First-principles data

Compound  Space group  Functional  Average DOS within approximately ±0.2 eV of the Fermi level [states/eV per atom]
rhombohedral titanium(III) sulfide  R-3, no. 148  WC  0.634